First-principles data

Crystal & Space group & System & Theory & Remark & Result \\
\hline
TiNbC2 & R-3m & - & DFT-PBEsol & - & formation enthalpy -0.8 eV/atom \\
CsZnGaF6 & P312, No. 149 & - & SevenNet-l3i5 (machine-learned potential) & - & formation enthalpy -2.7 eV/atom \\
Li2PbGeSeS3 & Cm, No. 8 & - & DFT-HSE06 & - & average volume per atom 22 Å^3/atom \\
TaMo3 & Immm, No. 71 & - & r²SCAN+D3(BJ)-ATM & - & average volume per atom 16 Å^3/atom \\
Ba3STe2 & I4/mmm, No. 139 & - & DFT-r2SCAN & - & orientationally averaged effective hole mass (harmonic average) 0.433 mₑ \\
YGeTe & P4/nmm, No. 129 & - & optB88-vdW & - & N(E) within ~0.2 eV of E_F 0.552 states/eV per atom \\
Ge2BiSbSe6 & R3, No. 146 & - & DFT (LDA) & - & formation enthalpy -0.3 eV/atom \\
B3AlP3As & Amm2, No. 38 & at 4.5 GPa & DFT-PBEsol & without LO-TO splitting & ω_max(Γ) 706 cm^-1 \\
Zr2SSeTe2 & P3m1, No. 156 & -3% biaxial strain in the (0001) plane & rMGGAC & - & N(E) within ~0.2 eV of E_F 0.185 states/eV per atom \\
RbCsSc2Se4 & P-6m2 & - & DFT-HSE06 & - & calculated direct band gap 3.045 eV \\
BaAl2Po4 & I422, No. 97 & - & r²SCAN+rVV10 & - & average volume per atom 38 Å^3/atom \\
infinite-layer SrCuO2 & P4/mmm, No. 123 & +1.6% biaxial strain in the (001) plane & DFT-PBEsol & - & N(E) within ~0.2 eV of E_F 0.189 states/eV per atom; Fermi-surface average of v_F 6.477 10⁵ m/s; total energy per atom referenced to zero strain 7.029 meV/atom; average in-plane normal stress (+ tensile, − compressive) 5.484 GPa \\
HfZrN2 & P-3m1, No. 164 & - & DFT-r2SCAN & - & electrical resistivity at 300 K 18 uOhm cm \\
SnPb3C2Ge2 & Pmm2 & -0.8% biaxial strain in the (001) plane & DFT (LDA) & - & calculated bandgap 0.0 eV \\
Rb2BaCd2O4 & C2/m & - & DFT-r2SCAN & doubtful & orientationally averaged effective hole mass (harmonic average) 2.133 mₑ \\
WC-type zirconium monotelluride & - & +0.75% uniaxial strain along [11-20] & DFT-HSE06 & - & N(E) within ~0.2 eV of E_F 0.096 states/eV per atom; total energy per atom referenced to zero strain 0.422 meV/atom; uniaxial stress (tension positive) 0.750 GPa \\
NbWRu6Si4 & I4/mmm, No. 139 & +0.5% uniaxial strain along [001] & DFT-PBEsol & - & average volume per atom 13 Å^3/atom \\
Ni2PtSe6 & R-3 & - & LDA (VWN)+SOC & - & N(E) within ~0.4 eV of E_F 0.450 states/eV per atom \\
AuBrCl & P21/m, No. 11 & - & rVV10 & - & N(E) within ~0.2 eV of E_F 0.741 states/eV per atom; Voigt–Reuss–Hill shear modulus 5.29 GPa; E_VRH 14.71 GPa; Poisson's ratio (Voigt–Reuss–Hill average) 0.390 \\
Li7O2I3 & I4/mmm, No. 139 & on the lattice of Li7O2Br3 & PET-OMat-S (machine-learned potential) & without LO-TO splitting & ω_max(Γ) 617 cm^-1 \\
VAsP & C2/m & - & r²SCAN0 & - & average volume per atom 14 Å^3/atom \\
K2FeGeTe4 & I-42m, No. 121 & -0.5% uniaxial strain along [001] & DFT-HSE06 & doubtful: the cell isn't fully relaxed & average volume per atom 33 Å^3/atom \\
Ni3AgN & Pm-3m, No. 221 & +1.5% biaxial strain in the (001) plane & DFT-HSE06 & - & lowest zone-center optical phonon frequency (negative if imaginary) 142.3 cm^-1 \\
La3InC & Pm-3m, No. 221 & - & SevenNet-0 (machine-learned potential) & - & average volume per atom 29 Å^3/atom \\